DFT results

IrNdGeSi (Cmcm) / r2SCAN, from the optical spectrum / conduction-electron plasma energy: 4.97 eV
Pd₃B (C2/m) / r2SCAN, from the optical spectrum / conduction-electron plasma energy: 6.07 eV
IrNdSi₃ (I4mm) / r2SCAN, from the optical spectrum / conduction-electron plasma energy: 4.11 eV
Ga₉Pd₂Ho₃ (Immm) / r2SCAN, from the optical spectrum / conduction-electron plasma energy: 2.92 eV
Sn₂TlSe₃ (Immm) / r2SCAN+rVV10, from the optical spectrum / conduction-electron plasma energy: 4.23 eV
Nb₂HfC₃ (P-3m1) / r2SCAN, from the optical spectrum / conduction-electron plasma energy: 5.36 eV
NbLaSi₃ (P6₃/mmc), wavelength: 633, thickness: 10 / PBEsol, from the optical spectrum / conduction-electron plasma energy: 3.06 eV
HfGe2 (Cmcm) / r2SCAN, from the optical spectrum / conduction-electron plasma energy: 3.88 eV
WNbTa₂S₈ (Imm2) / r2SCAN, from the optical spectrum / conduction-electron plasma energy: 2.50 eV
Ba₂NaO (Cmme) / r2SCAN, from the optical spectrum / conduction-electron plasma energy: 2.41 eV
InNi₂Dy₂ (P4/mbm) / r2SCAN+rVV10, from the optical spectrum / conduction-electron plasma energy: 3.94 eV
Ti₃AsN₂ (P6₃/mmc) / r2SCAN, from the optical spectrum / conduction-electron plasma energy: 4.52 eV
Nb₄Zr (C2/m) / r2SCAN, from the optical spectrum / conduction-electron plasma energy: 6.13 eV
Rh₁₂Er₂Ge₇ (P-6) / r2SCAN, from the optical spectrum / conduction-electron plasma energy: 2.08 eV
SnTi₃O (Pm-3m) / r2SCAN, from the optical spectrum / conduction-electron plasma energy: 4.02 eV
WNb₃Se₂S₆ (Imm2) / r2SCAN, from the optical spectrum / conduction-electron plasma energy: 2.46 eV
BaMg6Zn2 (P4/mmm) / r2SCAN, from the optical spectrum / conduction-electron plasma energy: 5.59 eV
Pd₃S (Cmcm) / r2SCAN, from the optical spectrum / conduction-electron plasma energy: 2.81 eV
AlZnCa₃ (Cmcm) / r2SCAN, from the optical spectrum / conduction-electron plasma energy: 2.97 eV
InAu₄Sb₃ (P-6m2) / r2SCAN+rVV10, from the optical spectrum / conduction-electron plasma energy: 5.83 eV
T2-V₅SiB₂ / r2SCAN, from the optical spectrum / conduction-electron plasma energy: 3.04 eV
tetradymite-type Hf₂PTe₂ (R-3m) / r2SCAN+rVV10, from the optical spectrum / conduction-electron plasma energy: 3.87 eV
InBi₄Te₇ (P-3m1) / r2SCAN+rVV10, from the optical spectrum / conduction-electron plasma energy: 1.13 eV
AlMnFe₂ (I4/mmm) / r2SCAN, from the optical spectrum / conduction-electron plasma energy: 2.37 eV